{"formula": "interstitial C near the interface of SiO2 on the polar faces of 4H-SiC (model 3)", "case": "0.6 Å into the amorphous SiO2 from interface 2, the C face, (000-1), of 4H-SiC against SiO2, bonded to 1 C + 1 O at charge +2, bonded to 1 C + 1 H + 2 Si at charge -2", "xc": "HSE06 hybrid DFT", "remark": "one site in one model; the defect moves or rebonds away from this site; this method missed its lab check", "C-13 Fermi contact hyperfine constant A_iso of the most spin-polarized atom, charge state -1 [MHz]": 82.3}